Simulation summary

| formula | space group | system | functional | result |
|---|---|---|---|---|
| BaIn2O14P4 | C2/c | temp. 600 K | r²SCAN | κph ∥ a 1.1 W/(m·K); κL,b 0.71 W/(m·K); lattice thermal conductivity κl in the c direction 1.0 W/(m·K) |
| GeLi | I4_1/a | - | HSE06 + spin-orbit coupling | intrinsic Saa(300 K) -9 μV/K; intrinsic Saa(600 K) -8 μV/K; intrinsic Saa(900 K) 0 μV/K; intrinsic Seebeck coefficient along the c axis at 300 K 2 μV/K; intrinsic Seebeck coefficient along the c axis at 600 K -2 μV/K; intrinsic Seebeck coefficient along the c axis at 900 K -2 μV/K |
| CeFN | P4/nmm | temp. 600 K | r²SCAN | single-grain lattice thermal conductivity κl (a axis, 100 nm grain) 4.5 W/(m·K); κL along b in a single 100 nm grain 4.5 W/(m·K); lattice thermal conductivity κL of an individual 100 nm crystallite along the c axis 2.1 W/(m·K) |
| Al4CoLa | Pmma | - | r²SCAN | average on-site force constant of La 113 N/m; average on-site force constant of Co 163 N/m; average on-site force constant of Al 121 N/m |